[r2SCAN+U] Ag2CuP2O7 (C2/c): highest spin moment in any atom-centred sphere = 0.72 μB, mean spin-splitting energy over the uppermost 1 eV of the occupied bands = 0.021 eV, average spin splitting in the lowest 1 eV of unoccupied states = 0.015 eV, energy by which the best altermagnetic configuration is favored over the best non-altermagnetic one = -0.1 meV per magnetic atom
[r2SCAN+rVV10] RbBiBeS3 (P21/m): energy separation between the two highest valence bands = 0.09 eV
[DFT-r2SCAN] B2 MgAu (Pm-3m): unscreened plasma frequency = 9.07 eV, root mean square (RMS) electron velocity on the Fermi surface = 14.5 ×10⁵ m/s, ρ0 × λ = 8.73 ×10⁻¹⁶ Ω m²
[DFT-r2SCAN] Y₃Au₂Ga₉ (Immm): reflectivity (450 nm) = 59 %, reflectivity (550 nm) = 61 %, reflectivity (633 nm) = 60 %, reflectivity (650 nm) = 59 %